Calculated properties

compound, case, method, remark, result
amorphous phase of MgSiO3, "reaction Si-O + HBr → Si-Br + H-O of one molecule with one Si-O bond, at one 1.73 Å bond picked as typical, with the attacked Si bonded to 4 O, and the leaving O to 2 Si and 1 Mg at angles of 120° and 132° to the bond", r²SCAN on r²SCAN+rVV10 geometries, the same calculation in r2SCAN+rVV10 missed its lab check on reaction energies; a learned potential made the glass; other bonds change too; the search is unsure in glasses with a metal; the molecule falls apart with no barrier, "ΔE_rxn (vs. free molecule + empty glass, negative = favourable) 1.76 eV"
dimerized Si0.5Ge0.5(100)-(2×1) with all dimer atoms singly capped by hydrogen, "etch step (*Si)Ge(OH)3 + H2O(g) + H2O(g) → *SiH + Ge(OH)4(g) + H2O(g) (H2O breaking the last Ge-Si back bond, with a second H2O as the proton's relay; once the site has reacted with 2 H2O), at the Ge that starts bonded to O at 1.78, O at 1.79, O at 1.80 and Si at 2.40 Å, whose 2.40 Å bond breaks, 1.22 nm² cell", HSE06-D3(BJ)//r²SCAN+rVV10 with a CCSD(T) cluster correction, not checked against measurements; may include the relief of strain in an etched pit; one random arrangement of the alloy, ΔE (separated reactants → separated products) 0.00 eV; reaction energy from separated reactants to adsorbed products -0.92 eV; total desorption energy of the two gaseous products 0.92 eV
aqueous equilibrium [Sr(C2H5O7P2)(H2O)7]⁻ ⇌ [Sr(C2H4O7P2)(H2O)5]²⁻ + 2 H2O + H⁺, "ligand, in any protonation state: 1-hydroxyethane-1,1-diphosphonate", ωB97M-V/C-PCM//B3LYP-D4 with no outer waters and a literature proton hydration energy, the same calculation in ωB97M-V/SMD missed its lab check, pK_a at 25 °C 17.3
amorphous SiO2 capped with amorphous Al2O3, "O vacancy with added 2 H (charge +4; 2.0 Å into the amorphous Al2O3 from the interface; nearest its centre are O at 1.2 Å, H at 1.7 Å and Al at 1.8 Å) in a stack", PBEsol on HSE06 geometries, atoms' shifts narrowly missed their lab check; one small model of the interface; includes a wider rearrangement of the stack; an unsure alignment; atoms move off their sites; the passivant doesn't stay bonded at the defect, defect-induced initial-state O 1s core-level shift for one atom 1.2 Å from the defect center 3.36 eV; defect-induced initial-state Al 2p core-level shift for one atom 1.8 Å from the defect center 2.34 eV; defect-induced initial-state O 1s core-level shift for one atom 2.0 Å from the defect center 3.29 eV; defect-induced initial-state Al 2p core-level shift for one atom 2.2 Å from the defect center 2.80 eV; defect-induced initial-state O 1s core-level shift for one atom 2.4 Å from the defect center 3.36 eV; defect-induced initial-state O 1s core-level shift for one atom 2.6 Å from the defect center 3.33 eV